We ran r2SCAN meta-GGA on ilmenite TiMgO3 (-1.5% [0001] uniaxial strain) and found that its E_strained − E_unstrained is 1.960 meV per atom and its uniaxial stress (+ tensile, − compressive) is -3.777 GPa.
When PbP2O6 (space group P-31m) (at 7.5 gigapascals) is calculated with GLLB-SC, the theoretical band gap is 6.09 eV.